Formula	Space group	Case	Functional	Remark	Result
strontium tungsten gallium oxide (SrWGaO₅)	No. 15	(010) face, 9.1 Å thick	hybrid DFT (HSE06)	-	electron affinity 3.3 eV
ordered ZnSi₀.₇₅Ge₀.₂₅O₃	No. 146	-	hybrid DFT (HSE06)	-	density 5.871 g/cm³; mean distance to the nearest neighbour 1.826 Å; lattice constant a 4.882 Å; lattice constant c 25.09 Å; mean distance from Ge to its 6 nearest neighbours 1.890 Å; mean distance from Si to its 6 nearest neighbours 1.807 Å
CaCu9Cd2	P4/mbm	(100) surface, 8.3 Å film	HISS	-	calculated band gap 0.0 eV
yttrium manganese germanide (YMnGe)	-	(001) film, thickness t ≈ 14 Å (ordered-cell indices), Ga substitution at the outermost Y sites	DFT (PBEsol)	-	mean distance to the nearest neighbour 2.601 Å; height between the outermost atoms 10.63 Å; distance from a replaced site to the nearest atom of the rest of the film 2.551 Å
Ti₈C₄N₃O	No. 166	neutral Ti vacancy (next to 3 C, 2 N and 1 O), 32-atom host supercell	hybrid DFT (HSE06)	-	density of states within about 0.4 eV of the Fermi level 0.218 states/eV per atom
Ca-Zn-In compound CaZnIn₅	No. 123	Ca-site Y, site fraction 1/4	r2SCAN+SOC	doubtful: it includes the strain energy of another functional's geometry	substitution energy -0.3 eV
scandium rhodium telluride (Sc₆RhTe₂)	No. 157	neutral Sc antisite on the Te site, 27-atom supercell, referenced to the pure elements	DFT (PBEsol)	-	formation energy 3.3 eV
GaBi2	I4/mmm	-	r2SCAN+SOC	-	density of states within about 0.2 eV of the Fermi level 0.464 states/eV per atom; mean Fermi velocity 8.339 10⁵ m/s